At the HSE06+MBD (on r2SCAN+D4's structures) level, Si(SO4)2 (P-3) (scheme: MBD, parts: layers) shows an exfoliation energy from HSE06 with many-body dispersion of 9.4 meV Å⁻².